Computed values

InAl2As2Sb (Imm2, No. 44), (100) facet, d_slab = 8.4 Å
functional: PBEsol
ionization potential (IP): 4.99 eV

InGa2P2As (I-4m2, No. 119), point defect S_As, 1/5 substitution
functional: MACE-MPA-0+D3(BJ) (machine-learned potential)
energy of substitution: -0.54 eV

PdAsSe (P2_13, No. 198), (110) facet, d_slab = 8.6 Å
functional: PBEsol
surface formation energy: 0.88 J/m²

Y2HfGeO7 (Cm, No. 8), (010) facet, d_slab = 13.9 Å
functional: TPSS
conduction band minimum below the vacuum level: 1.69 eV

AlBNP (R3m, No. 160)
functional: B3LYP
computed max. energy gap near EF: 2.339 eV
computed HOMO-LUMO gap: 2.339 eV

ordered In0.5Ga0.5S, two-dimensional (2D) nanosheet
functional: PBE
remark: doubtful
conduction band minimum below the vacuum level: 4.32 eV

ordered In1.5Al0.5O3 (R3, No. 146)
functional: LDA
computed max. energy gap near EF: 1.645 eV
computed HOMO-LUMO gap: 1.645 eV

CaCdZn2Br8 (P-1, No. 2)
functional: PBE+D3(BJ)
remark: doubtful
directionally averaged hole effective mass (harmonic mean): 2.012 m_0